DFT results

[CCSD(T)//ωB97X-D3(BJ)] bimolecular gas-phase exchange Al(C2H5)3 + AlH3 → AlH(C2H5)2 + AlH2(C2H5) (remark: not checked against measurements): reaction enthalpy at 298 K = 1.4 kJ/mol
[PW6B95-D3(BJ)//ωB97X-D3(BJ)] the gas-phase ligand exchange RuOF4 + BH3 → RuH(O)F3 + BH2F (remark: not checked against measurements; a species has a lower, rearranged form): reaction enthalpy at 298 K = -188.1 kJ/mol
[PBE0-D3(BJ)] gas-phase reaction SeH(vinyl) → SeH2 + C2H2 (remark: not checked against measurements): reaction enthalpy at 298 K = 158.2 kJ/mol, reaction entropy at 298 K and 1 bar = 133 J/(mol K)
[ωB97M-V//PBE0-D3(BJ)] gas-phase reaction Al(Me-amd)3 + H2O → Al(OH)(Me-amd)2 + HMe-amd, Me-amd: N,N'-dimethylacetamidinato (remark: not checked against measurements): reaction enthalpy at 298 K = 4.6 kJ/mol, Gibbs energy of reaction at 298 K and 1 bar = -7 kJ/mol, Gibbs energy of reaction at 500 K and 1 bar = -18 kJ/mol, Gibbs energy of reaction at 700 K and 1 bar = -29 kJ/mol
[PBE0-D3(BJ)//ωB97X-D3(BJ)] the gas-phase silylation BCl3 + Si2H6 → BCl2SiH3 + SiH3Cl (remark: not checked against measurements): reaction enthalpy at 298 K = 9.0 kJ/mol
[ωB97M(2)//PBE0-D3(BJ)] gas-phase reaction HfF4 → HfF3 + F (remark: not checked against measurements): reaction enthalpy at 298 K = 660.6 kJ/mol
[CCSD(T)//PBE0-D3(BJ)] the gas-phase reaction AlH2(dmap) → AlH2(CH3N(CH2)CH3) + CH3CHO, dmap: 1-dimethylamino-2-propoxide (remark: not checked against measurements): reaction enthalpy at 298 K = 255.3 kJ/mol
[PBE0-D3(BJ)] gas-phase reaction Hf(OiPr)4 + H2S → Hf(OiPr)3(SH) + iPrOH (remark: not checked against measurements): reaction enthalpy at 298 K = 28.8 kJ/mol, reaction entropy at 298 K and 1 bar = 32 J/(mol K)
[rev-vdW-DF2//PBE0-D3(BJ)] gas-phase reaction Al(C2H5)2(EtCp) → AlH(C2H5)(EtCp) + C2H4 (remark: the same calculation in ωB97M-V missed its lab check): reaction enthalpy at 298 K = 106.7 kJ/mol
[r²SCAN-D4//PBE0-D3(BJ)] gas-phase reaction Ru(C6H6)(chd) → Ru(C6H6) + chd, chd: 1,3-cyclohexadiene (remark: not checked against measurements): reaction enthalpy at 298 K = 357.1 kJ/mol
[PBE0-D3(BJ)] gas-phase reaction Ta((CH3)3CN)(N(CH3)2)3 → Ta(CH3C(CH3)N)(N(CH3)2)3 + CH3 (remark: not checked against measurements): reaction enthalpy at 298 K = 289.9 kJ/mol, reaction entropy at 298 K and 1 bar = 201 J/(mol K)
[r²SCAN-D4//ωB97X-D3(BJ)] silylation channel of the gas-phase MoCl4 + SiH4 reaction leading to Mo(SiH3)Cl3 + HCl (remark: not checked against measurements): reaction enthalpy at 298 K = 87.0 kJ/mol
[rev-vdW-DF2//PBE0-D3(BJ)] gas-phase reaction Al(CH3)ClI → AlI + CH3Cl (remark: not checked against measurements): reaction enthalpy at 298 K = 266.2 kJ/mol
[CCSD(T)//PBE0-D3(BJ)] gas-phase reaction Si(nPr)(OMe)3 → SiH(nPr)(OMe)2 + HCHO (remark: not checked against measurements): reaction enthalpy at 298 K = 204.1 kJ/mol
[ωB97M-V//ωB97X-D3(BJ)] bimolecular gas-phase exchange AlH(CH3)2 + Al(C2H5)3 → AlH(C2H5)(CH3) + Al(C2H5)2(CH3) (remark: not checked against measurements): reaction enthalpy at 298 K = -0.1 kJ/mol, Gibbs energy of reaction at 100 °C and 1 bar = -7.1 kJ/mol, Gibbs energy of reaction at 200 °C and 1 bar = -9.2 kJ/mol, Gibbs energy of reaction at 300 °C and 1 bar = -11.3 kJ/mol, Gibbs energy of reaction at 400 °C and 1 bar = -13.4 kJ/mol
[r²SCAN-D4//ωB97X-D3(BJ)] silylation channel of the gas-phase ScBr3 + SiH2Cl2 reaction leading to Sc(SiHCl2)Br2 + HBr (remark: not checked against measurements): reaction enthalpy at 298 K = 154.2 kJ/mol